First-principles data

- CuAgGa2Se4 (P1): HSE06 theoretical band gap E<sub>g</sub> 0.16 eV